Simulation summary

[r2SCAN meta-GGA] Mg6Te5Se [C2/m], -2.4% uniaxial strain along [010]: mean electron mass = 0.24 electron masses
[MS0] N [#71], under an applied pressure of 6 GPa: mean electron mass = 1.33 electron masses
[DFT (PBEsol)] Ca2NF [Fd-3m]: mean electron mass = 0.43 electron masses
[DFT (PBEsol)] Ge3Si7 [#8] (remark: doubtful): mean electron mass = 0.26 electron masses
[WC] Cd2HgZnTe4 [#8]: mean electron mass = 0.03 electron masses
[HSE12] CdAlAsTe [R3m]: mean electron mass = 0.12 electron masses
[r2SCAN meta-GGA] InVO4 [#63] (remark: doubtful): mean electron mass = 2.22 electron masses
[DFT-LDA] Mg2Zn2SSe2Te [#38]: mean electron mass = 0.15 electron masses
[SCAN] Zr3Pt2NiSi3 [#44], fixed Ti3Pt2NiSi3 cell: mean electron mass = 0.94 electron masses
[HLE16] RbK4AuAs2 [R-3m]: mean electron mass = 0.29 electron masses
[HLE17] CuAlTe2 [#84]: mean electron mass = 0.66 electron masses
[HSE06 hybrid DFT] wurtzite-derived BeSiN2, (010)-plane biaxial strain: -1.5%: mean electron mass = 0.45 electron masses
[DFT-LDA] TlInB2O6 [R-3]: mean electron mass = 0.46 electron masses
[r2SCAN meta-GGA] Sc3InAlN5 [R3m], at 6 GPa: mean electron mass = 0.49 electron masses
[BEEF-vdW] Sr2Ni3O8 [#12]: mean electron mass = 2.43 electron masses
[DFT-LDA] Bi2CN2O2 [P-3m1]: mean electron mass = 0.67 electron masses